Simulation summary

Within DFT-r2SCAN, ordered Ta0.4Nb0.6 in Fmmm (element: Nb) is found to have a mean screening shift of Nb 3d5/2 of -0.01 eV.